Computed values

r2SCAN on r2SCAN+rVV10 geometries predicts that one Kr atom in amorphous SiO2 of ordinary density, built by bond switching (at one cell's lowest site, centred 3.21 Å from the nearest atom of the undisturbed glass, closest contact Kr to O 3.26 Å) (remark: not checked against measurements; the glass is a bond-switching model) has a solution energy E_sol (gas-phase reference, negative = bound) of -0.04 eV.
PBEsol on rescaled r2SCAN geometries gives the V_Si–O complex in Ni3Si (trinickel silicide) (Pm-3m, no. 221) (vacancy creation plus O insertion beside 4 Ni, H2O dissociating to supply O and give off H2, removed Si at the pure element's chemical potential) (remark: not checked against measurements) an E_sol (no ZPE) of 6.23 eV and a zero-point-corrected dissolution energy (zero-point term from r²SCAN) of 6.00 eV.